First-principles data

the (100) Hf₂CN surface [C2/m] (14.6 Å film) was studied in PBE, where its vacuum work function equals 3.22 eV.
the (100) PtNi₃ surface [C2/m] (8.5 Å film) was studied in PBEsol, where its vacuum work function equals 5.30 eV.
Within PBEsol, the (110) L10 NiZn surface (11.3 Å film) is found to have a vacuum work function of 4.64 eV.
Within PBEsol, the (001) surface of NbW2 [I4/mmm] (9.7 Å film) is found to have a vacuum work function of 4.16 eV.
A (110)-oriented slab of MgAu (about 9 Å thick) was studied in PBEsol, where its vacuum work function equals 4.01 eV.
Within PBE, the (112̄0) GeSi₃C₃Sn surface [P3m1] (5.1 Å film) is found to have a vacuum work function of 4.51 eV.
Within PW91, a (11-20) film of ZrB2 (about 9 Å thick) is found to have a vacuum work function of 3.97 eV.
Within PBE, the (001) MnFeGe₂ surface [P2₁] (9.4 Å film) is found to have a vacuum work function of 4.43 eV.
Measurements on TaN (phase not stated) find a work function of 4.3 eV (film, approximate, gate metal). the (101̄0) ε-TaN surface [P6̄2m] (12.0 Å film) was studied in PBE, where its vacuum work function equals 3.98 eV.
the (010) B33 ZrNi surface [Cmcm] (19.7 Å film) was studied in r2SCAN, where its vacuum work function equals 3.66 eV.
The (001) surface of MnTe2 [Pa-3] (12.6 Å film) was studied in PBE, where its vacuum work function equals 4.40 eV.
A (010)-oriented slab of TiSi (about 8 Å thick, with Hf for the outermost Ti) was studied in PBE, where its vacuum work function equals 3.57 eV.
Within rVV10, the (101̄0) ScHf₃ surface [P6₃/mmc] (11.1 Å film) is found to have a vacuum work function of 3.81 eV.
Within PBEsol, a (001)-oriented slab of TiCu₂ (about 9 Å thick (on the ordered crystal's own axes), with Si for the outermost Cu) is found to have a vacuum work function of 3.48 eV.
Within r2SCAN, the (112̄0) Au₃AgIn surface [P3m1] (4.6 Å film) is found to have a vacuum work function of 4.73 eV.
Within optB88-vdW, the (100) Ni₂GeSi surface [Pmn2₁] (6.8 Å film) is found to have a vacuum work function of 4.59 eV.
Within PBEsol, the (0001) HfZr₃ surface [P6₃/mmc] (10.2 Å film) is found to have a vacuum work function of 4.34 eV.
Within PBE, the (110) surface of full-Heusler NbFe2Al [Fm-3m] (8.4 Å film) (remark: doubtful) is found to have a vacuum work function of 4.46 eV.
Within optB88-vdW, a 2D form of 3R-NbS₂ [R3m] (3 layers) (remark: doubtful: the result may have an error that comes from the set-up or the analysis) is found to have a vacuum work function of 6.34 eV.
Within r2SCAN, the (100) IrCu₅ surface [C2/m] (6.3 Å film) is found to have a vacuum work function of 5.07 eV.
A (110)-oriented slab of TaC (about 9 Å thick) was studied in PBE, where its vacuum work function equals 3.99 eV.
Sb substituting for S in a sheet of HfS2 (4.17% Sb) was studied in PBE, where its vacuum work function equals 5.68 eV.
A (0001)-oriented slab of Bi (about 8 Å thick, with In for the outermost Bi) was studied in PBEsol, where its vacuum work function equals 3.94 eV.
Within PBE, the (110) surface of Fe2CoPd [P4/mmm] (3.9 Å film) is found to have a vacuum work function of 4.60 eV.
the (001) CoWP surface [Pnma] (13.5 Å film) was studied in PBEsol, where its vacuum work function equals 4.43 eV.
the (110) rocksalt ScBi surface [Fm3̄m] (10.5 Å film) was studied in PBEsol, where its vacuum work function equals 4.10 eV.
Within PBEsol, the (010) surface of ScNb2VB4 [Amm2] (8.3 Å film) is found to have a vacuum work function of 3.84 eV.
Within PBE, a (111) film of NiCu2 (about 13 Å thick, with Ta for the outermost Cu) is found to have a vacuum work function of 3.93 eV.
Within PBEsol, the (110) CoCu₂ surface [I4/mmm] (3.5 Å film) is found to have a vacuum work function of 4.83 eV.
the (101̄0) NiFe surface [R3̄m] (4.4 Å film) was studied in LDA, where its vacuum work function equals 4.67 eV.
The (010) surface of Hf2V2CN3 [C2/m] (4.6 Å film) was studied in r2SCAN, where its vacuum work function equals 3.57 eV.
Within rev-vdW-DF2, the (112̄0) ZrRuN₂ surface [R3̄m] (9.9 Å film) is found to have a vacuum work function of 4.36 eV.